Simulation summary

| Formula | Symmetry | System | experimental value | Method | Remark | Result |
|---|---|---|---|---|---|---|
| Ba2PtSi | Cmcm | - | - | r²SCAN | - | G 19 GPa; Young modulus 49 GPa |
| PbAl4Ti2O11 | P63mc, No. 186 | temperature: 300 | - | Boltzmann equation in PET-MAD, on a structure that the potential relaxed and DFT didn't | - | relative coherence contribution to the lattice thermal conductivity at 300 K (BTE, machine-learned potential) 23.81 %; four-phonon scattering fraction for heat-carrying phonons at 300 K (BTE, MLIP) 5.5 %; phonon MFP at 50% of cumulative κL at 300 K from the Boltzmann transport equation with an MLIP 7.8 nm; BTE-calculated a-axis lattice thermal conductivity κL at T = 300 K using a machine learning potential (MLP) 4.09 W/(m·K); lattice thermal conductivity along the b axis at 300 K from the Boltzmann transport equation with a machine-learning potential 4.09 W/(m·K); lattice thermal conductivity κL in the c direction at 300 K from the phonon BTE with a machine learning interatomic potential 1.81 W/(m·K) |
| wurtzite MgTe | P63mc | start: r²SCAN | band gap 3.49 eV (β, wurtzite, direct) | G₀W₀@r2SCAN | - | smallest direct quasiparticle gap from G0W0 on top of r2SCAN 4.07 eV; difference between the direct and fundamental band gaps (G0W0 from r2SCAN) 0.00 eV |
| CuAu-ordered AgInS2 | - | - | AgInS2 (chalcopyrite, I-42d): density 5 g/cm³ (low-temperature form) | r2SCAN+rVV10 | - | crystal density 4.92 g/cm^3; energy relative to competing phases 10 meV atom⁻¹; cohesive energy of the solid 3.54 eV/atom |
| Dy4Mg2ZrSiO12 | P-1, No. 2 | - | - | r²SCAN | 4f moments left out | net magnetization 0.00 μB/atom |
| delafossite CuInO2 | - | - | - | r2SCAN+rVV10 | - | calculated bandgap energy 0.70 eV |
| ZrZn3 | Pm-3m | - | - | PBEsol | - | net magnetization 0.00 μB/atom |
| TlScSe2 | R-3m | - | - | HSE06 | - | calculated direct gap Eg^dir 1.94 eV; calculated E_gap with SO coupling 0.88 eV |
| KBa2Nb4O12 | I4/mmm, No. 139 | - | - | r²SCAN | - | crystal density 5.58 g/cm^3; energy relative to competing phases 33 meV atom⁻¹; cohesive energy of the solid 6.42 eV/atom; DOS at the Fermi level 0.16 per eV per atom |
| MgNi2O4 | P2/m | temperature: 300 | - | Boltzmann equation in r2SCAN+U | - | mean fractional linewidth ⟨Γ/ω⟩ at T = 300 K from the r2SCAN+U phonon Boltzmann equation 0.91 %; proportion of κ_lat due to intermode phonon tunnelling at 300 K (Boltzmann transport, r²SCAN+U) 0.91 % |
| MgSc2O4 | Fd-3m | - | - | r²SCAN | - | a-axis lattice thermal conductivity at 300 K (r2SCAN, phonon BTE) 23.13 W/(m·K); κ_lat,b (300 K, BTE, r2SCAN) 23.13 W/(m·K); κL along c at 300 K (r2SCAN-BTE) 23.13 W/(m·K); phonon mean free path at 50% cumulative lattice thermal conductivity at 300 K (BTE, r2SCAN) 113.8 nm; average LTC at 300 K excluding isotope scattering, from r2SCAN Boltzmann transport calculations 23.30 W/(m·K); Γ_4ph/Γ_total of heat-carrying phonons at 300 K (r2SCAN, BTE) 3.3 % |
| BaSr2BiF4 | P4/mmm, No. 123 | - | - | r²SCAN | - | cell volume per atom 22.4 Å^3/atom |
| MnP-type NiGe(210) surface | - | spin polarisation off | - | r²SCAN | - | work function Φ 4.97 eV |
| Na5Ca4(AsO4)4F | I-4 | - | - | r²SCAN | - | direction-averaged CLTE at 300 K (full QHA with r2SCAN) 20.8 ppm/K; percentage of the positive CTE contribution offset by negative-Grüneisen modes at 300 K (r2SCAN) 0.00 %; r2SCAN mismatch in average coefficient of linear thermal expansion at 300 K against a target of 17 × 10⁻⁶/K 1.5 ppm/K |
| Sc6O5N | P4/mmm | - | - | r²SCAN | - | cell volume per atom 11.0 Å^3/atom |
| MgNiO3 | R-3, No. 148 | - | - | r²SCAN | - | crystal density 4.69 g/cm^3; energy relative to competing phases 16 meV atom⁻¹; cohesive energy of the solid 4.72 eV/atom |
| Nb2Mn3Ni | P63/mmc, No. 194 | - | - | r²SCAN | - | crystal density 7.96 g/cm^3; energy relative to competing phases 22 meV atom⁻¹; cohesive energy of the solid 4.63 eV/atom; DOS at the Fermi level 0.95 per eV per atom |
| Al2TaO4N | Pnma, No. 62 | - | - | HSE06 | - | calculated direct gap Eg^dir 4.03 eV; calculated E_gap with SO coupling 4.02 eV |
| MnNi7(331) surface | Fm-3m, No. 225 | - | - | r²SCAN | - | surface formation energy 2.38 J m⁻² |
| Mg3TiVN5 | P21, No. 4 | - | - | r²SCAN | - | cell volume per atom 12.2 Å^3/atom |
| GaRe2Se5 | P-1, No. 2 | - | - | r2SCAN+rVV10 | - | calculated bandgap energy 1.17 eV |
| WSi(11-20) surface | P-6m2, No. 187 | - | - | r²SCAN | - | work function Φ 4.76 eV |
| AlSbO4 | Cmmm, No. 65 | temperature: 300, mass of: Al, mass: 121.8 | - | Boltzmann equation in r2SCAN, with Al's mass set to 121.8 | - | r2SCAN Boltzmann-transport lattice thermal conductivity κ_lat at 300 K, averaged over x, y and z, with the mass of one element artificially changed 37.21 W/(m·K); phonon thermal conductivity κph in the highest-κ direction at 300 K, from the Boltzmann equation with r2SCAN and a modified mass for one element 46.51 W/(m·K); lattice thermal conductivity along the least conductive direction at 300 K (BTE, r2SCAN, one element's atomic mass modified) 25.31 W/(m·K); lattice thermal conductivity anisotropy κ_max/κ_min at 300 K with one element's mass changed (BTE, r2SCAN) 1.84; mean phonon thermal conductivity of the isotopically pure crystal at 300 K from the Boltzmann transport equation in r2SCAN, with the mass of one element altered 37.42 W/(m·K); average frequency-normalised phonon broadening at 300 K from Boltzmann transport in r2SCAN with a modified mass for one element 0.77 % |
| Pd3Ga | I4/mmm, No. 139 | - | - | r²SCAN | - | formation energy per atom -0.47 eV/atom |